Calculated properties

| compound | case | theory | remark | ¹⁷O quadrupole coupling constant (C_Q) [MHz] |
|---|---|---|---|---|
| underdense amorphous InGaZnO4 of density 5.53 g/cm³ | O atom (bonded to 2 In and 2 Zn; 3.02 Å from the defect) at an O vacancy holding one H (charge +1; as H on metal; the missing O was bonded to 1 In and 2 Ga; nearest metals Ga at 1.7 Å, In at 2.2 Å, Ga at 2.5 Å, Zn at 3.0 Å and Ga at 3.5 Å) | HSE06 on r2SCAN geometries | such values missed their lab check; a learned potential made the glass | -4.65 |